Calculations on a sheet of ZrSnTe4 (+1.6% biaxial strain in its plane) with PBEsol (remark: doubtful) yield a DOS within ~0.2 eV of E_F of 0.329 states/eV per atom.
Calculations on Ag₃InS₂ in Ibam with PBEsol yield a hole effective mass m_h* harmonically averaged over directions of 0.164 m₀.